Ti3Ru4Ir2Al3 (P-3m1) / TM (remark: doubtful: it includes the strain energy of another functional's geometry) / formation energy -0.9 eV/atom
LuHBrI (P-3m1), P-3m1 order with 15% unlike pairs / DFT (LDA) (remark: doubtful: it includes the strain energy of another functional's geometry) / formation energy -1.6 eV/atom
FeTi2Si2 (P4/mbm) / DFT-PBEsol / formation energy -0.8 eV/atom
intermetallic Fe5Ni6Ga (C2/m) / MACE-MPA-0 (machine-learned potential) / formation energy -0.1 eV/atom
C16H48Ge4Al2P2 (P-1) / rVV10 / formation energy -0.2 eV/atom
barium titanium sulfide (P3m1) / DFT-PBEsol / formation energy -1.4 eV/atom
intermetallic LaAg2Zn (C2/c) / PET-OMat-S (machine-learned potential) / formation energy -0.3 eV/atom
Ag5SnSb (silver tin antimonide) (P4/mmm) / SevenNet-0 (machine-learned potential) (remark: doubtful: it relaxed to a cell whose proportions differ from the given one's by over 8%) / formation energy 0.0 eV/atom
intermetallic TaW2Ti4Cu2 (C2/m) / DFT-r2SCAN / formation energy 0.1 eV/atom
Ag2SbAlSe4 (Ama2) / MACE-MPA-0 (machine-learned potential) / formation energy -0.3 eV/atom
ordered Ba0.5Ca0.5Zn2As2 (Cmmm) / DFT-PBEsol / formation energy -0.6 eV/atom
AgCdAsS4 (I-4) / PET-OMat-S+D3(BJ) (machine-learned potential) / formation energy -0.2 eV/atom
PtNiGeSi (P4mm) / DFT (LDA) / formation energy -0.4 eV/atom
ordered Mg0.4Hg0.6S (I-4m2) / DFT-PBEsol / formation energy -0.7 eV/atom
CsNbO3 (P4mm) / DFT-r2SCAN / formation energy -2.7 eV/atom
intermetallic RuCu (Pm-3m) / MS-B86bl / formation energy 0.4 eV/atom
intermetallic Cu12In3Sn (P4/mmm) / SevenNet-l3i5 (machine-learned potential) / formation energy 0.0 eV/atom
intermetallic Zr4CoGa (P4/mcc) / DFT-r2SCAN / formation energy -0.3 eV/atom
intermetallic Ag2Cu4Al (Imm2) / PET-OMAD-S (machine-learned potential) / formation energy 0.0 eV/atom
TaZn3 (I4/mmm) / MACE-MPA-0 (machine-learned potential) / formation energy 0.0 eV/atom
Mg2Ta2O7 (magnesium tantalum oxide) (C2/m) / MACE-MPA-0 (machine-learned potential) / formation energy -3.0 eV/atom
NiInSn (F-43m) / DFT-PBEsol / formation energy -0.2 eV/atom
B2AsSb (R3m) / DFT (LDA) (remark: doubtful: it includes the strain energy of another functional's geometry) / formation energy 0.2 eV/atom
CaZnSSe (P63mc) / DFT (LDA) (remark: doubtful: it includes the strain energy of another functional's geometry) / formation energy -1.2 eV/atom
intermetallic Hf2CrIr (P4/mmm) / OFR2 / formation energy -0.5 eV/atom
MgSc2HfO6 (R-3) / DFT-r2SCAN / formation energy -3.6 eV/atom
rock-salt mercuric oxide (Fm-3m), started as rocksalt / DFT-HSE06 (remark: doubtful: it includes the strain energy of another functional's geometry) / formation energy -0.1 eV/atom; vs lab value: HgO (red, Pnma): formation enthalpy -90.79 kJ/mol (single crystal, 298.15 K)
intermetallic LaPtAuPb2 (P4/nmm) / DFT-r2SCAN / formation energy -0.6 eV/atom
ordered SnS0.5Se1.5 (Cm), Cm order with 46% unlike pairs / SevenNet-l3i5+D3(BJ) (machine-learned potential) / formation energy -0.3 eV/atom
ordered Hg0.4Zn0.6S (R3m) / DFT-HSE06 / formation energy -0.6 eV/atom
Ti7GaN2 (Fm-3m) / rMS-RPBEl / formation energy -0.8 eV/atom
intermetallic Nb3Mo2Ru (Cmmm) / PET-OMAD-S (machine-learned potential) / formation energy -0.2 eV/atom